Calculated properties

Calculations on BaHBrCl in Pm with optPBE-vdW yield a shear modulus (Hill average) of 9.50 GPa, a Young's modulus (Hill average) of 25.62 GPa, a Poisson's ratio (Hill average) of 0.348, a longitudinal speed of sound in a polycrystal of 3.264 km/s, a transverse speed of sound in a polycrystal of 1.577 km/s and an elastic Debye temperature of 174.7 K.

Calculations on Ga4Al2NP3As2 in Pm with GFN1-xTB (tight binding) yield a shear modulus (Hill average) of 34.94 GPa, a Young's modulus (Hill average) of 89.44 GPa, a highest zone-centre vibration of the computed cell of 475.4 cm⁻¹, an energy of mixing from Ga6NP3As2 and Al6NP3As2 in the Pm structure of -38.02 meV/atom, a Poisson's ratio (Hill average) of 0.280 and a Vickers hardness (empirical estimate) of 5.276 GPa.

Calculations on lanthanum scandium oxide (LaScO3) in R3c with PBEsol yield a shear modulus (Hill average) of 76.77 GPa, a Young's modulus (Hill average) of 194.4 GPa, a Poisson's ratio (Hill average) of 0.266, a longitudinal speed of sound in a polycrystal of 6.415 km/s, a transverse speed of sound in a polycrystal of 3.621 km/s and an elastic Debye temperature of 508.0 K.

With r2SCAN, we obtain for Na2KCsSeTe in P4mm a shear modulus (Hill average) of 9.06 GPa, a Young's modulus (Hill average) of 23.30 GPa, an elastic constant C11 of 35.94 GPa, an elastic constant C12 of 6.80 GPa, an elastic constant C13 of 13.45 GPa and an elastic constant C33 of 24.91 GPa.

With PET-OMat-S (machine-learned potential), we obtain for Ga4InAs5 in Cm a shear modulus (Hill average) of 33.43 GPa, a Young's modulus (Hill average) of 83.98 GPa, a Poisson's ratio (Hill average) of 0.256, a Vickers hardness (empirical estimate) of 5.048 GPa, a longitudinal speed of sound in a polycrystal of 4.463 km/s and a transverse speed of sound in a polycrystal of 2.555 km/s.

With PET-OMat-S (machine-learned potential), we obtain for Bi2CoHf4 in I4/mcm a shear modulus (Hill average) of 37.97 GPa, a Young's modulus (Hill average) of 97.95 GPa, an elastic constant C11 of 131.1 GPa, an elastic constant C12 of 52.07 GPa, an elastic constant C13 of 48.68 GPa and an elastic constant C33 of 138.6 GPa.

With PET-OMAD-S (machine-learned potential), we obtain for Rb2K2Mg4BiSb3 in I4mm a shear modulus (Hill average) of 12.71 GPa, a Young's modulus (Hill average) of 31.58 GPa, a highest zone-centre vibration of the computed cell of 254.2 cm⁻¹, an energy of mixing from RbKMg2Bi2 and RbKMg2Sb2 in the P4mm structure of 1.028 meV/atom, a Poisson's ratio (Hill average) of 0.242 and a longitudinal speed of sound in a polycrystal of 3.092 km/s.

Calculations on Zn4SeTe2S in Cm with r2SCAN yield a shear modulus (Hill average) of 28.08 GPa, a Young's modulus (Hill average) of 72.61 GPa, a highest zone-centre vibration of the computed cell of 284.4 cm⁻¹, an energy of mixing from Zn4SeTe3 and Zn4SeS3 in the Cm structure of 33.52 meV/atom, a Poisson's ratio (Hill average) of 0.293 and a longitudinal speed of sound in a polycrystal of 4.247 km/s.

With PET-MAD-S 1.6 (machine-learned potential), we obtain for CsRbK4Br6 in C2/m a shear modulus (Hill average) of 7.97 GPa, a Young's modulus (Hill average) of 19.97 GPa, a highest zone-centre vibration of the computed cell of 145.7 cm⁻¹, an energy of mixing from CsK2Br3 and RbK2Br3 in the P-3m1 structure of 1.605 meV/atom, a Poisson's ratio (Hill average) of 0.253 and a longitudinal speed of sound in a polycrystal of 2.819 km/s.

With SevenNet-l3i5 (machine-learned potential), we obtain for TiZrB in Cm a shear modulus (Hill average) of 47.85 GPa, a Young's modulus (Hill average) of 128.2 GPa, a highest zone-centre vibration of the computed cell of 673.0 cm⁻¹, an energy of mixing from Zr2B and Ti2B in the C2/m structure of 41.40 meV/atom, a Poisson's ratio (Hill average) of 0.339 and a longitudinal speed of sound in a polycrystal of 5.974 km/s.

With PET-OMat-S (machine-learned potential), we obtain for CuPdTiHf in P4mm a shear modulus (Hill average) of 61.11 GPa, a Young's modulus (Hill average) of 159.0 GPa, an elastic constant C11 of 184.6 GPa, an elastic constant C12 of 110.3 GPa, an elastic constant C13 of 103.1 GPa and an elastic constant C33 of 195.2 GPa.

Calculations on IrMnCrSi in F-43m with SevenNet-0 (machine-learned potential) yield a shear modulus (Hill average) of 52.63 GPa, a Young's modulus (Hill average) of 147.4 GPa, an elastic constant C11 of 298.3 GPa, an elastic constant C12 of 220.2 GPa, an elastic constant C44 of 64.25 GPa and a Poisson's ratio (Hill average) of 0.400.

Calculations on CrV3 in P4/mmm with PET-OMat-S (machine-learned potential) yield a shear modulus (Hill average) of 17.78 GPa, a Young's modulus (Hill average) of 51.68 GPa, an elastic constant C11 of 284.8 GPa, an elastic constant C12 of 136.9 GPa, an elastic constant C13 of 137.6 GPa and an elastic constant C33 of 268.6 GPa.

Calculations on Ta2Ti2Mo5 in Fmm2 with PET-OMat-S (machine-learned potential) yield a shear modulus (Hill average) of 49.25 GPa, a Young's modulus (Hill average) of 136.3 GPa, a highest zone-centre vibration of the computed cell of 248.7 cm⁻¹, an energy of mixing from Ti4Mo5 and Ta4Mo5 in the Fmmm structure of 3.260 meV/atom, a Poisson's ratio (Hill average) of 0.384 and a longitudinal speed of sound in a polycrystal of 4.975 km/s.

With SevenNet-l3i5 (machine-learned potential), we obtain for RhPt2B in Pmmn a shear modulus (Hill average) of 40.49 GPa, a Young's modulus (Hill average) of 113.7 GPa, a Poisson's ratio (Hill average) of 0.404, a longitudinal speed of sound in a polycrystal of 4.046 km/s, a transverse speed of sound in a polycrystal of 1.624 km/s and an elastic Debye temperature of 229.3 K.

With PET-OMAD-S (machine-learned potential), we obtain for CuIn2Sn2 in C2/c a shear modulus (Hill average) of 16.12 GPa, a Young's modulus (Hill average) of 43.81 GPa, a Poisson's ratio (Hill average) of 0.359, a longitudinal speed of sound in a polycrystal of 3.086 km/s, a transverse speed of sound in a polycrystal of 1.448 km/s and an elastic Debye temperature of 170.8 K.